| Formula | Space group | Theory | Result |
|---|---|---|---|
| NaNi3GaO5 | P21/m | r2SCAN meta-GGA | ρ_calc 6.07 g/cm^3; E_compound − E_competing phases 30 meV/atom; crystal binding energy relative to isolated atoms 4.70 eV/atom |
| GdCr2GeAs | I4mm | r2SCAN meta-GGA | ρ_calc 7.50 g/cm^3; E_compound − E_competing phases 113 meV/atom; crystal binding energy relative to isolated atoms 4.13 eV/atom; DOS at E_F 0.42 per eV per atom |